DFT results

[VASP (PBE)] H-terminated diamond (111) (remark: counted from the hydrogen-terminated face): added surface stress = 0.000 N/m
[VASP (PBE)] F on Si(111) at +0.6% strain (remark: counted from the hydrogen-terminated face): added surface stress = -0.367 N/m